Calculated properties

## gas-phase ligand-exchange reaction NbF5 + AlI3 → NbF4I + AlFI2
ωB97M-V//ωB97X-D3(BJ) results
remark: not checked against measurements
reaction enthalpy ΔHr (298 K): 13.1 kJ mol⁻¹
free enthalpy of reaction ΔrG at 100 °C and 1 bar: 4.9 kJ mol⁻¹
free enthalpy of reaction ΔrG at 200 °C and 1 bar: 2.5 kJ mol⁻¹
free enthalpy of reaction ΔrG at 300 °C and 1 bar: 0.1 kJ mol⁻¹
free enthalpy of reaction ΔrG at 400 °C and 1 bar: -2.3 kJ mol⁻¹

## polar orthorhombic (Pca2_1) ZrO2, Ca on 3.12% of cation sites, compensating O vacancies on 1.56% of O sites, uncompensated O vacancies on 3.12% of O sites, cell and ions relaxed to zero stress, single Zr31CaO61 SQS cell, single-domain state, 1 along the long axis, 3 along P measured from the fluorite phase
r2SCAN+rVV10 results
remark: not checked against measurements
piezoelectric coefficient e33: -1.86 C/m²
piezoelectric coefficient e31: -1.08 C/m²
piezoelectric coefficient e32: -1.74 C/m²
piezoelectric coefficient e15: -0.12 C/m²
piezoelectric coefficient e24: 0.69 C/m²

## H loss from SiH4* to form SiH3* and H* on the Si-terminated (111) facet of C54-type TiSi2 already bearing 7.3 Cl adatoms per nm², 1.36 nm² of surface per periodic cell
harmonic transition-state theory on optB88-vdW//rev-vdW-DF2 results
remark: the same calculation in rev-vdW-DF2 missed its lab check on clean surfaces' barriers; the surface itself rearranges; the layer rearranges into a lower form than its reference; an adsorbed state may be short-lived; the layer has a lower arrangement that the search missed; counts from the reactant's rearranged layer; the top may be too high, as its layer is in a higher form than the reactant's; may include a further rebuilding of the surface
log10 of the reverse reaction rate per site in s⁻¹ at unit coverages and 300 °C: 1.9

## gas-phase reaction HfH(NMe2)3 → Hf(NMe2)3 + H
ωB97M-V//PBE0-D3(BJ) results
remark: not checked against measurements
bond dissociation enthalpy at 298 K: 354.4 kJ mol⁻¹
Gibbs free energy of reaction at 298 K and 1 bar: 319 kJ mol⁻¹
Gibbs free energy of reaction at 500 K and 1 bar: 295 kJ mol⁻¹
Gibbs free energy of reaction at 700 K and 1 bar: 271 kJ mol⁻¹